DFT results

With HSE06 on HSE06+D3(BJ) geometries, we obtain for a W atom (bonded to 5 S at 2.37 to 2.40 Å; 2.4 Å from the defect's centre; 3.0 Å into the monolayer WS2 from the other interface) at an S vacancy (charge 0; 1.5 Å into the monolayer WS2 from the interface) in a stack of single-layer WS₂ with an amorphous HfO₂ overlayer (remark: one small model of the interface) a net charge on W from ground-state IAO population analysis of 0.38 e.